First-principles data

tetragonal Ba2Au5Ga (space group I4mm, #107) by r2SCAN -> formation energy -0.62 eV per atom
rhombohedral Rh3Ga2Al2 (space group R-3m, #166) by r²SCAN-L -> density of states within about 0.4 eV of the Fermi level 0.414 states/eV per atom
monoclinic Zr2CoSi2 (space group C2/m, #12), (010) facet, 3.8 Å film by HSE06 -> work function 4.20 eV
cubic FrMnF3 (space group Pm-3m, #221), neutral V_F defect, 30-atom cell, from the pure elements by HSE06 (remark: doubtful: it includes the strain energy of another functional's geometry) -> formation energy 6.13 eV
cubic MoPtNi4 (space group F-43m, #216), Cu_Ni defect, 1 in 16 by PBEsol -> substitution energy 0.40 eV
monoclinic MgRh2Zn3 (space group P21/m, #11), (010) facet, 4.0 Å film by r2SCAN -> surface energy 1.42 J/m²
CaMg2Al2N4 (space group Cm), O substituting for N (site 3 of 4), 3.12% O by r²SCAN+D4 -> computed widest gap near the Fermi level 2.695 eV, computed gap between filled and empty levels 0.000 eV
monoclinic MgCd2ZnTe4 (space group Pm, #6), Al_Zn defect, 1 in 4 by MACE-MPA-0+D3(BJ) (machine-learned potential) -> substitution energy 0.47 eV
cubic HfCo2Al (space group Fm-3m, #225), neutral Co_Al defect, 32-atom cell by r²SCAN+rVV10 -> density of states within about 0.4 eV of the Fermi level 0.457 states/eV per atom, spin polarisation near the Fermi level 37.18 %, net spin moment of the cell 10.46 μB, largest spin moment on one atom 1.972 μB
hexagonal Mg3IrGa3Ge2 (space group P-62m, #189), (10-10) facet, 17.7 Å film by MGGAC -> density of states within about 0.2 eV of the Fermi level 0.344 states/eV per atom
VRuNiGa (space group I-4m2) by MACE-MPA-0 (machine-learned potential) -> bulk modulus 191 GPa
Ti3Rh (space group Cmcm), Nb substituting for Ti (site 1 of 2), 1 in 24 by r2SCAN -> substitution energy 0.09 eV
hexagonal MgScPt (space group P-62m, #189), (10-10) facet, 18.4 Å film by r²SCAN+SOC -> density of states within about 0.2 eV of the Fermi level 0.686 states/eV per atom
monoclinic PtNi2 (space group C2/m, #12), (010) facet, 3.7 Å film by PBEsol -> mean distance to the nearest neighbour 2.444 Å, distance between the film's outermost nuclei 1.826 Å, shortest distance between two atoms 2.417 Å
TaIrSi (space group Pnma), (001) surface, 14.5 Å film by r²SCAN+D3(BJ) -> density of states within about 0.2 eV of the Fermi level 0.562 states/eV per atom
Ca3Al3Si2NbO14 (space group P321), Hg substituting for Al, 1 in 6 by r2SCAN -> net spin moment of the cell 1 μB, largest spin moment on one atom 0.237 μB
orthorhombic InSbTe3 (space group Pnma, #62), sheet, 3 layers by HSE06+D3(BJ) -> electron affinity 4.30 eV
Mg6MnFeO8 (space group P4/mmm) by r2SCAN (remark: doubtful: the run may have ended in a false, metastable or unconverged electronic or spin state) -> density of states within about 0.4 eV of the Fermi level 0.164 states/eV per atom
tetradymite-type Sb2SeTe2, Ca_Sb defect, 1 in 14 by HSE06+D3(BJ) (remark: doubtful) -> substitution energy -3.11 eV
tetragonal Ca2PdIn8 (space group P4/mmm, #123) by HSE06 -> bulk modulus 47 GPa
monoclinic Ag2HgGeS3Se (space group Cm, #8), (010) facet, 11.9 Å film by PET-OMat-S (machine-learned potential) -> surface energy 0.24 J/m²
cubic Th3As4 (space group I-43d, #220), Sn_As defect, 1 in 16 by r2SCAN (remark: doubtful) -> refractive index at 589 nm 4.114
C11b Cr2Al (space group I4/mmm, #139), Hf_Al defect, 1 in 9 by r2SCAN -> density of states within about 0.4 eV of the Fermi level 0.710 states/eV per atom
YbPd2Si, (010) film, about 10 Å thick, with Ag for the outermost Pd by PBEsol (remark: doubtful: the average over energy may be far from the value at the Fermi level itself, and can even change the other way) -> density of states within about 0.2 eV of the Fermi level 3.245 states/eV per atom